Computed values

| compound | space group | case | method | result |
|---|---|---|---|---|
| C1 Mo2 N1 Ta2 | Imm2 | - | HSE06 hybrid DFT | density of states within about 0.2 eV of the Fermi level 0.365 states/eV per atom |
| C3 Si2 Ta1 | P3m1 | fixed TiSi2C3 cell | DFT-LDA | density of states within about 0.2 eV of the Fermi level 0.402 states/eV per atom |
| Al1 Ir3 Ti2 | P4/mmm | - | HSE06 hybrid DFT | density of states within about 0.2 eV of the Fermi level 0.357 states/eV per atom; shear modulus (Hill average) 125.7 GPa; Young's modulus (Hill average) 323.9 GPa; elastic constant C11 493.4 GPa; elastic constant C12 106.0 GPa; elastic constant C13 169.5 GPa |
| In3Ni2 | Immm | - | r2SCAN+rVV10 | density of states within about 0.2 eV of the Fermi level 0.329 states/eV per atom |
| Ba1 Ga3 Rh2 | P6/mmm | - | MVS | density of states within about 0.2 eV of the Fermi level 0.709 states/eV per atom |
| Ti3Ru | Cmcm | - | rVV10 | density of states within about 0.2 eV of the Fermi level 1.069 states/eV per atom; energy relative to the Immm structure 34.27 meV/atom |
| Rh2 Ru1 Zn1 | P4/mmm | - | rev-vdW-DF2 | density of states within about 0.2 eV of the Fermi level 0.696 states/eV per atom; mean Fermi velocity 4.407 10⁵ m/s |
| Ag1 Mo1 Ru2 | P4/mmm | - | HSE06 hybrid DFT | density of states within about 0.2 eV of the Fermi level 0.966 states/eV per atom; mean Fermi velocity 4.686 10⁵ m/s |
| Al2 Ga1 Zr1 | I4/mmm | - | MS1 | density of states within about 0.2 eV of the Fermi level 0.302 states/eV per atom; mean Fermi velocity 6.967 10⁵ m/s |
| Ru1 Sn1 | P63/mmc | - | WC | density of states within about 0.2 eV of the Fermi level 0.781 states/eV per atom; mean Fermi velocity 4.768 10⁵ m/s |
| Ag1 Cu2 | P4/nmm | - | r2SCAN+SOC | density of states within about 0.2 eV of the Fermi level 0.289 states/eV per atom |
| Al1 Mg1 Zr2 | P4/mmm | - | HSE06 hybrid DFT | density of states within about 0.2 eV of the Fermi level 0.747 states/eV per atom; mean Fermi velocity 3.491 10⁵ m/s |
| Zr2CoSi2 | C2/m | -3% uniaxial strain along [100] | r2SCAN+SOC | density of states within about 0.2 eV of the Fermi level 0.629 states/eV per atom |
| ordered Sn0.5Ge0.5 | P-6m2 | under uniaxial strain of -1.5% in the [0001] direction | MS0 | density of states within about 0.2 eV of the Fermi level 0.035 states/eV per atom |
| Al1 Hf4 Ru1 | I422 | - | mBEEF | density of states within about 0.2 eV of the Fermi level 0.949 states/eV per atom |
| Hf1 O1 Sc2 | Cmmm | - | HISS | density of states within about 0.2 eV of the Fermi level 0.455 states/eV per atom; mean Fermi velocity 5.100 10⁵ m/s |
| As2 Ru3 | P-3m1 | - | HSE06 hybrid DFT | density of states within about 0.2 eV of the Fermi level 0.367 states/eV per atom |
| Au1 Cu1 Zr1 | I4mm | - | DFT (PBEsol) | density of states within about 0.2 eV of the Fermi level 0.541 states/eV per atom; mean Fermi velocity 2.354 10⁵ m/s; shear modulus (Hill average) 37.82 GPa; Young's modulus (Hill average) 104.9 GPa; elastic constant C11 164.0 GPa; elastic constant C12 153.1 GPa |
| Se1 Ti3 | R-3c | - | vdW-DF2 | density of states within about 0.2 eV of the Fermi level 1.643 states/eV per atom |
| Al1 Nb1 Ru1 | Cmcm | - | HSE06 hybrid DFT | density of states within about 0.2 eV of the Fermi level 0.304 states/eV per atom |
| Ca6 Mg2 O1 | Fm-3m | - | DFT (PBEsol) | density of states within about 0.2 eV of the Fermi level 0.850 states/eV per atom |
| Au1 V1 | P21/m | - | r2SCAN meta-GGA | density of states within about 0.2 eV of the Fermi level 0.880 states/eV per atom; mean Fermi velocity 3.380 10⁵ m/s |
| Al1 Co1 Mn1 Ru1 | F-43m | - | WC | density of states within about 0.2 eV of the Fermi level 0.914 states/eV per atom; mean Fermi velocity 1.233 10⁵ m/s; spin polarisation near the Fermi level 95.41 %; largest spin moment on one atom 2.476 μB |
| Ga1 Ge1 V4 | P4/mmm | (001) plane strained biaxially by +1% | r2SCAN meta-GGA | density of states within about 0.2 eV of the Fermi level 0.742 states/eV per atom; energy relative to the unstrained cell 2.992 meV/atom; mean in-plane stress, positive in tension 3.267 GPa |